{"formula": "tetragonal CuMn2O4 (copper manganite)", "sg": "I41/amd", "xc": "r2SCAN+U", "ΔEf [eV/atom]": -1.65}
{"formula": "orthorhombic Pt2PdK6", "sg": "Immm", "case": "ISPIN = 1", "xc": "PBE", "ΔEf [eV/atom]": 0.03}
{"formula": "BaN2", "sg": "Pa-3", "case": "no spin", "observed": "BaN2 (C2/c): formation enthalpy -41 kcal/mol (298 K)", "xc": "PBE", "ΔEf [eV/atom]": -0.26}
{"formula": "hexagonal MoNbSr2O6", "sg": "P63/mmc", "xc": "r2SCAN+rVV10", "ΔEf [eV/atom]": -2.94}
{"formula": "hexagonal RhYTe", "sg": "P63mc", "xc": "r2SCAN+rVV10", "ΔEf [eV/atom]": -1.13}
{"formula": "rhombohedral Re13Ce8B12", "sg": "R-3m", "xc": "r²SCAN", "ΔEf [eV/atom]": -0.42}
{"formula": "tetragonal HgTlOF3", "sg": "P4/nmm", "xc": "PBE", "ΔEf [eV/atom]": -1.24}
{"formula": "ZrP", "sg": "Fm-3m", "xc": "r²SCAN", "ΔEf [eV/atom]": -1.51}
{"formula": "tetragonal MnTeO4", "sg": "I41md", "xc": "PBE+U", "ΔEf [eV/atom]": -1.55}
{"formula": "trigonal PtMgTe2Br2", "sg": "P3m1", "xc": "r2SCAN+rVV10", "ΔEf [eV/atom]": -1.04}
{"formula": "monoclinic Zr5Na4S11", "sg": "P2/m", "xc": "PBEsol", "ΔEf [eV/atom]": -1.52}
{"formula": "TbTaON2", "sg": "Pnma", "xc": "PBE", "ΔEf [eV/atom]": -1.91}
{"formula": "CaZnTl", "sg": "P-6m2", "xc": "r²SCAN", "ΔEf [eV/atom]": -0.37}
{"formula": "cubic Cs3SbS4 (cesium tetrathioantimonate)", "sg": "I-43m", "xc": "r²SCAN", "ΔEf [eV/atom]": -1.07}
{"formula": "orthorhombic CoWB", "sg": "Pnma", "xc": "PBEsol", "ΔEf [eV/atom]": -0.51}
{"formula": "tetragonal Nb2ZrH4", "sg": "I41/a", "xc": "r²SCAN", "ΔEf [eV/atom]": -0.37}
{"formula": "orthorhombic NiHfSi", "sg": "Pnma", "xc": "PBEsol", "ΔEf [eV/atom]": -0.95}
{"formula": "tetragonal Ga2TiCs2As4", "sg": "P42/mcm", "xc": "r²SCAN", "ΔEf [eV/atom]": -0.69}
{"formula": "monoclinic HfNa2Se3", "sg": "C2/m", "xc": "PBE", "ΔEf [eV/atom]": -1.30}
{"formula": "hexagonal MgCsAs", "sg": "P63/mmc", "xc": "HSEsol", "ΔEf [eV/atom]": -0.62}
{"formula": "monoclinic PdCuRbSe5", "sg": "P21/m", "xc": "r2SCAN+rVV10", "ΔEf [eV/atom]": -0.50}
{"formula": "Ba4SbI5", "sg": "Cmmm", "xc": "r2SCAN+rVV10", "ΔEf [eV/atom]": -1.86}
{"formula": "calcium scandium germanate garnet", "xc": "r²SCAN", "ΔEf [eV/atom]": -2.93}
{"formula": "rhombohedral Ru2LuC2", "sg": "R-3m", "case": "ISPIN = 1", "xc": "r²SCAN", "ΔEf [eV/atom]": -0.13}